Computed values

| Formula | Space group | Functional | Remark | Result | experiment |
|---|---|---|---|---|---|
| KTc2O2F9 | P2/c | r²SCAN+rVV10 | - | mean Bader charge (K) 0.93 e; mean Bader charge (Tc) 2.79 e; mean Bader charge (O) -0.54 e; mean Bader charge (F) -0.60 e | - |
| PbLu2F8 | C2/m | HSE06 | - | calculated band gap 7.38 eV | - |
| Hg₂InZr | P4/mmm, #123 | r²SCAN | - | interband ε2 (0.5 eV) 17; interband ε2 (0.75 eV) 21; interband ε2 (1 eV) 21; interband ε2 (1.25 eV) 21; interband ε2 (1.5 eV) 27; interband ε2 (2 eV) 37 | - |
| Mg2SiO4 | Fddd | r²SCAN | - | gap slope with pressure 37.0 meV/GPa; calculated gap slope with log volume -4.83 eV; calculated least direct gap slope with log volume -4.97 eV; hydrostatic bulk modulus 130 GPa | Mg2SiO4 (Pnma): bulk modulus 127.3 GPa (298 K, isothermal) |
| ZrRhCu2 | I-4m2 | r²SCAN | - | calculated band gap 0.00 eV | - |
| Ta5Ga4 | P63/mcm | r²SCAN | - | plasma frequency 2.85 eV; rms Fermi velocity 4.21 ×10⁵ m/s; resistivity times mean free path 27.0 ×10⁻¹⁶ Ω m²; lowest plasma frequency 2.63 eV; highest plasma frequency 3.25 eV; resistivity times mean free path along best axis 23.3 ×10⁻¹⁶ Ω m² | - |
| Ag₂KRb₃Sb₂ | Pm, #6 | r²SCAN+rVV10 | - | mean Bader charge (Rb) 0.72 e; mean Bader charge (K) 0.75 e; mean Bader charge (Ag) -0.34 e; mean Bader charge (Sb) -1.12 e | - |
| CeMn2Si2 | I4/mmm | r²SCAN | - | electrons per atom (filled shells, Si 3p) 3.2; band centre from the Fermi level (filled shells, Si 3p) -3.23 eV | - |
| Ag2(SO4)F | C2 | r²SCAN+rVV10 | - | mean Bader charge (Ag) 0.97 e; mean Bader charge (S) 4.03 e; mean Bader charge (O) -1.32 e; mean Bader charge (F) -0.67 e | - |
| Au₂MnPd₃ | Cmmm, #65 | r²SCAN | - | reflectance (450 nm) 54 %; reflectance (550 nm) 57 %; reflectance (633 nm) 57 %; reflectance (650 nm) 57 % | - |
| Cu₃Sc | R-3m, #166 | r²SCAN | - | states at the Fermi level 0.67 per eV per atom | - |
| Ge₂MgRh | Cmcm, #63 | r²SCAN | metallic, and in good metals electrons carry most of the heat | bulk over shear modulus 2.16; longitudinal sound speed 5.05 km/s; transverse sound speed 2.70 km/s; mean sound speed 3.02 km/s; Debye temperature 353 K; minimum lattice thermal conductivity 0.90 W/(m K) | - |